First-principles data

V6MnNi (space group P4/mmm) was studied in r²SCAN + SOC, where its anisotropy constant K equals -0.0077 MJ/m³ and its E_MAE equals -0.0007 meV per magnetic atom.